Computed values

HISS gives Lu3Pd4 in R-3 a density of electronic states g(E) within roughly 0.4 eV on either side of the Fermi level of 0.356 states/eV per atom.
DFT (PBEsol) predicts that the neutral Pd vacancy (site 3 of 3) in monoclinic Pd5Pt in C2/m (36 atoms/cell) has a density of electronic states g(E) within roughly 0.4 eV on either side of the Fermi level of 1.651 states/eV per atom.
TM predicts that a substitutional S impurity at the Se site (site 2 of 4) in trigonal WTaSe2Te2 in P3m1 (1 of 12 replaced) has a density of electronic states g(E) within roughly 0.4 eV on either side of the Fermi level of 0.416 states/eV per atom.
r2SCAN meta-GGA gives a neutral Pt vacancy (next to 6 Pt and 6 Rh) in Rh3Pt5 in C2 (32-atom cell) a density of electronic states g(E) within roughly 0.4 eV on either side of the Fermi level of 1.475 states/eV per atom.
r2SCAN meta-GGA gives the neutral Al vacancy (site 1 of 3) in orthorhombic Al3W in Pmm2 (32 atoms/cell) a density of electronic states g(E) within roughly 0.4 eV on either side of the Fermi level of 0.360 states/eV per atom.
DFT-LDA gives monoclinic SnGe4Si in Pm a density of electronic states g(E) within roughly 0.4 eV on either side of the Fermi level of 0.079 states/eV per atom.
MS0 gives a substitutional O impurity at the N site (site 1 of 4) in rhombohedral Ti5Zr3N8 in R-3m (x_O = 12.5%) a density of electronic states g(E) within roughly 0.4 eV on either side of the Fermi level of 0.393 states/eV per atom.
SOGGA gives the neutral Sr vacancy in cubic AgPdSrBa in F-43m (32 atoms/cell) a density of electronic states g(E) within roughly 0.4 eV on either side of the Fermi level of 0.455 states/eV per atom.
DFT (PBEsol) gives the neutral Co vacancy (14-fold site) in tetragonal Ga3Co4Fe in P4/mmm (32 atoms/cell) a density of electronic states g(E) within roughly 0.4 eV on either side of the Fermi level of 0.575 states/eV per atom, a degree of spin polarisation around EF of -11.35 % and a largest on-site spin moment of 2.815 μ_B.
DFT (PBEsol) predicts that rhombohedral Al3RhHf2 in R-3m has a density of electronic states g(E) within roughly 0.4 eV on either side of the Fermi level of 0.767 states/eV per atom, a Hill shear modulus of 90.75 GPa, a polycrystalline Young's modulus (Hill) of 226.6 GPa, a C11 of 262.0 GPa, a C12 of 82.48 GPa and a C13 of 95.13 GPa.
HSE06 hybrid DFT predicts that a neutral Pt antisite on the vanadium site in rhombohedral PtV3Hf2 in R-3m (24 atoms/cell) has a density of electronic states g(E) within roughly 0.4 eV on either side of the Fermi level of 0.607 states/eV per atom.
HSE06 hybrid DFT gives a substitutional Zn impurity at the Al site (next to 4 Al, 2 Nb and 6 Ti) in orthorhombic Al3NbTi2 in Cmmm (1 of 18 replaced) a density of electronic states g(E) within roughly 0.4 eV on either side of the Fermi level of 0.480 states/eV per atom.